Si(111) with every top Si atom bearing a single H, etch step (*Si)SiCl3 + HCl(g) → *SiH + SiCl4(g) (HCl breaking the last Si-Si back bond), surface unit cell of 1.15 nm² | transition-state theory on ωB97M-V//r²SCAN+rVV10 with a CCSD(T) cluster correction (remark: r2SCAN+rVV10 missed its lab check on barriers) | log10 of the rate of crossing the barrier in s⁻¹ (from the gas at 1 Torr, per free site, 25 °C): -35.2 | log10 of the rate of crossing the barrier in s⁻¹ (from the gas at 1 Torr, per free site, 250 °C): -19.0 | log10 of the rate of crossing the barrier in s⁻¹ (from the gas at 1 Torr, per free site, 600 °C): -10.2 | log10 of the rate constant of crossing the barrier in s⁻¹ (from the adsorbed state, 25 °C): -29.2 | log10 of the rate constant of crossing the barrier in s⁻¹ (from the adsorbed state, 250 °C): -11.9
amorphous SiO2 with 1.4 free OH per nm², etch step (*O)3Si(OH) + HF(g) → (*O)2SiF(OH) + *OH (HF breaking the Si-O back bond), at the Si that starts bonded to O at 1.62, O at 1.64, O at 1.64 and O at 1.66 Å, whose 1.64 Å bond breaks, 1.45 nm² cell | transition-state theory on RPBE//r²SCAN+rVV10 (remark: r2SCAN+rVV10 missed its lab check on barriers; one patch of a glass that a learned potential made; one site of one small amorphous model; the surface is metastable, as it has a lower form) | log10 of the rate of crossing the barrier in s⁻¹ (from the gas at 1 Torr, per free site, 25 °C): -16.3 | log10 of the rate of crossing the barrier in s⁻¹ (from the gas at 1 Torr, per free site, 250 °C): -8.5 | log10 of the rate of crossing the barrier in s⁻¹ (from the gas at 1 Torr, per free site, 600 °C): -4.3